Simulation summary

initially bare Si(100), with buckled dimers (p(2×2)), after adsorbing 13.5 F per nm², removal of one surface atom as SiF4(g), 1.18 nm² cell | RPBE//r2SCAN+rVV10 (remark: not checked against measurements; a rebuilt layer, which a real surface needn't reach; an upper bound) | lowest removal energy found among the sites, with any ligands supplied by the surface 0.89 eV
initially clean (1-102) facet of α-phase Al2O3 with HBr adsorbed to a surface density of 1.6 × 10¹⁴ molecules/cm², removal of one surface atom as H2O(g), 1.22 nm² cell | RPBE//r2SCAN+rVV10 (remark: not checked against measurements; an upper bound) | lowest removal energy found among the sites, with any ligands supplied by the surface 2.16 eV
Ir(111)-(2×2)-O (0.25 ML O in fcc hollows) with 23.6 F per nm² adsorbed, removal of one surface atom as IrF6(g), 1.02 nm² cell | rev-vdW-DF2//r2SCAN+rVV10 (remark: not checked against measurements; a rebuilt layer, which a real surface needn't reach; an upper bound) | lowest removal energy found among the sites, with any ligands supplied by the surface 1.43 eV
H-terminated Ge(111) (one H per top Ge atom) with 2.4 H per nm² replaced by F, removal of one surface atom as GeF(g), 1.25 nm² cell | rev-vdW-DF2//r2SCAN+rVV10 (remark: not checked against measurements; an upper bound) | lowest removal energy found among the sites, with any ligands supplied by the surface 3.98 eV
ruthenium (10-10) surface, bare before adsorption, with 2.2 × 10¹⁴ H atoms/cm² adsorbed, removal of one surface atom as Ru(g), 0.92 nm² cell | rev-vdW-DF2//r2SCAN+rVV10 (remark: not checked against measurements; an upper bound; its electronic state is in doubt; r2SCAN+rVV10's magnetism here may be an artefact) | lowest removal energy found among the sites, with any ligands supplied by the surface 8.28 eV